First-principles data

[PET-OMAD-S (machine-learned potential)] GeSn (1 1 0) (space group F-43m, #216), 6.6 Å film, hydrogen-capped: surface energy referenced to the bulk and molecular H₂ = 0.415 J m-2